DFT results

Within r2SCAN meta-GGA, V3WC4 (space group Amm2, No. 38) (on the lattice of WSi3C4) (remark: without LO-TO splitting) is found to have a highest zone-center phonon of 752 cm⁻¹.
InPt2Mg (space group I4/mmm, No. 139) was studied in DFT (PBEsol) (remark: without LO-TO splitting), where its highest zone-center phonon equals 288 cm⁻¹.
Within PET-OMat-S (machine-learned potential), Cd3Co2Ni (space group P4/mmm, No. 123) (remark: without LO-TO splitting) is found to have a highest zone-center phonon of 202 cm⁻¹.
Within r2SCAN meta-GGA, Rb2NaInF6 (space group I4/m) (+1.2% biaxial strain in the (110) plane) (remark: doubtful; without LO-TO splitting) is found to have a highest zone-center phonon of 507 cm⁻¹.
Within HISS, MoFe3Si2 (space group P4/mmm) (+1.6% uniaxial strain along [001]) (remark: without LO-TO splitting) is found to have a highest zone-center phonon of 484 cm⁻¹.
Within r2SCAN meta-GGA, TiAg4Te4 (space group I-42m, No. 121) (-3% biaxial strain in the (110) plane) (remark: without LO-TO splitting) is found to have a highest zone-center phonon of 263 cm⁻¹.
AlGa2Sb3 (space group P3m1, No. 156) was studied in HSE06 hybrid DFT (remark: without LO-TO splitting), where its highest zone-center phonon equals 332 cm⁻¹.
SrAl2SiSn (space group P3m1, No. 156) was studied in PET-OMAD-S (machine-learned potential) (remark: without LO-TO splitting), where its highest zone-center phonon equals 317 cm⁻¹.
Cu2YGaSe4 (space group I-42m) (on the lattice of Cu2InGaSe4) was studied in MACE-MPA-0+D3(BJ) (machine-learned potential) (remark: without LO-TO splitting), where its highest zone-center phonon equals 254 cm⁻¹.
Within r2SCAN meta-GGA, Li6SbO5I (space group F-43m, No. 216) (remark: without LO-TO splitting) is found to have a highest zone-center phonon of 747 cm⁻¹.
IrTa (space group Cmmm, No. 65) (on the lattice of VIr) was studied in HSE06 hybrid DFT (remark: without LO-TO splitting), where its highest zone-center phonon equals 281 cm⁻¹.
Within HSE06 hybrid DFT, CuCdLa2 (space group P4/mmm, No. 123) (remark: without LO-TO splitting) is found to have a highest zone-center phonon of 110 cm⁻¹.
Within DFT-LDA, CsGeSbI6 (space group P312) (at 3 GPa) (remark: without LO-TO splitting) is found to have a highest zone-center phonon of 185 cm⁻¹.
Sc2Ru2Al (space group Immm) (-0.8% biaxial strain in the (001) plane) was studied in PET-OMat-S (machine-learned potential) (remark: without LO-TO splitting), where its highest zone-center phonon equals 384 cm⁻¹.
Within r2SCAN meta-GGA, HgCdZn2S3Se (space group Pm, No. 6) (-2.4% biaxial strain in the (001) plane) (remark: without LO-TO splitting) is found to have a highest zone-center phonon of 326 cm⁻¹.
ordered HfS1.25Te0.75 (space group Pm, No. 6) was studied in rVV10 (remark: without LO-TO splitting), where its highest zone-center phonon equals 300 cm⁻¹.